ωB97M-V/C-PCM//B3LYP-D4 gives the cleavage of the Ti-O bond in TiF₃-OSi(OH)₃ (a model cluster for Ti silicate) by aqueous HF (3 extra explicit H2O, [etchant] = 1 M, incoming ligand coordinates to the metal first) (remark: this method missed its lab check; in ωB97M-V/SMD it lies below a neighboring minimum, so is no barrier from that side; includes the metal's uptake of water; the metal may hold too few waters; forms with a further bridge, which can be much lower, were left out) a Gibbs energy of the second transition state relative to the separated reactants (H transfer, 25 °C) of -48.1 kJ/mol. ωB97M-V/C-PCM//B3LYP-D4 gives Sn-O bond breaking by H₂PO₄⁻(aq) in SnO₂ modeled as a Sn(OH)₃-OSn(OH)₃ cluster (3 extra explicit H2O, [etchant] = 1 M, incoming ligand coordinates to the metal first) (remark: this method missed its lab check; no saddle was found, so a constrained structure stands in for it; includes the metal's uptake of water; the metal may hold too few waters; forms with a further bridge, which can be much lower, were left out) a Gibbs energy of the second transition state relative to the separated reactants (Sn-O breaks, 25 °C) of -99.0 kJ/mol. ωB97M-V/C-PCM//B3LYP-D4 gives the Cd(OH)(H₂O)₂-SeH + Br₂ reaction in water (Cd–Se bond oxidation, cluster model of CdSe) (microsolvated by 3 additional H2O, c(etchant) = 1 mol/L, oxidation in multiple steps) (remark: this method missed its lab check; no saddle was found, so a constrained structure stands in for it; in ωB97M-V/SMD it lies below a neighboring minimum, so is no barrier from that side; includes the metal's uptake of water; the metal may hold too few waters) a Gibbs energy of the second transition state relative to the separated reactants (Br-Br breaks, 25 °C) of -61.0 kJ/mol. r2SCAN-D4/SMD//B3LYP-D4 predicts that the aqueous cleavage of the Si-O bond of Si-OH at a corner of the cube Si8O12, whose other corners bear H (a cluster model of SiO2) by water (in neat water with 3 additional explicit waters, associative route) (remark: this method missed its lab check; in ωB97M-V/SMD it lies below a neighboring minimum, so is no barrier from that side) has a Gibbs energy of the second transition state relative to the separated reactants (2 H transfers, 25 °C) of 76.0 kJ/mol and a Gibbs energy of the third transition state relative to the separated reactants (2 H transfers, 25 °C) of 73.9 kJ/mol. PBE0-D3(BJ)/SMD//B3LYP-D4 gives the cleavage of the Si–Cl bond in Si(SiH₃)₃–Cl (a cluster model of halogen-etched silicon) by H₃PO₄ in aqueous solution (plus 3 explicit H2O, etchant conc. 1 M, proceeding associatively) (remark: this method missed its lab check; no saddle was found, so a constrained structure stands in for it) a Gibbs energy of the second transition state relative to the separated reactants (Si-Cl breaks, 25 °C) of 49.1 kJ/mol. ωB97M-V/C-PCM//B3LYP-D4 gives Mo-N scission by H₃PO₄ at an oxidized Mo nitride surface (aqueous, cluster model MoO₂(OH)-NHMoO₂OH) (3 extra explicit H2O, [etchant] = 1 M, incoming ligand coordinates to the metal first) (remark: this method missed its lab check; in ωB97M-V/SMD it lies below a neighboring minimum, so is no barrier from that side; includes the metal's uptake of water; the metal may hold too few waters; forms with a further bridge, which can be much lower, were left out) a Gibbs energy of the second transition state relative to the separated reactants (H transfer, 25 °C) of -25.9 kJ/mol. r2SCAN-D4/SMD//B3LYP-D4 gives the aqueous cleavage of the Ge-O bond of Ge(OH)F2-OSiH3 (a cluster model of SiGe's oxide) by F⁻ (3 further explicit waters, etchant at 1 mol/L, associative path) (remark: this method missed its lab check; in ωB97M-V/SMD it lies below a neighboring minimum, so is no barrier from that side) a Gibbs energy of the second transition state relative to the separated reactants (H transfer, 25 °C) of -26.2 kJ/mol and a Gibbs energy of the fourth transition state relative to the separated reactants (H transfer, 25 °C) of -27.8 kJ/mol. ωB97M-V/C-PCM//B3LYP-D4 gives the Si-N cleavage reaction in silicon nitride wet etching by aqueous OH⁻ (model cluster Si(NH₂)₃-NH₂) (etchant 1 mol dm⁻³, 1 additional explicit solvent water, associative mechanism) (remark: this method missed its lab check; in ωB97M-V/SMD it lies below a neighboring minimum, so is no barrier from that side; with so few waters the separated reactants lie too high, so the etchant seems too reactive) a Gibbs energy of the second transition state relative to the separated reactants (H transfer, 25 °C) of 26.5 kJ/mol. PBE0-D3(BJ)/SMD//B3LYP-D4 gives F⁻-mediated splitting of SiH₂(GeH₃)-GeH₃ (SiGe model cluster) at its Si–Ge bond under aqueous conditions (plus 4 explicit H2O, etchant conc. 1 M, proceeding associatively) (remark: this method missed its lab check; no saddle was found, so a constrained structure stands in for it) a Gibbs energy of the second transition state relative to the separated reactants (Si-Ge breaks, 25 °C) of 77.5 kJ/mol and a Gibbs energy of the third transition state relative to the separated reactants (Si-O forms, 25 °C) of 79.4 kJ/mol.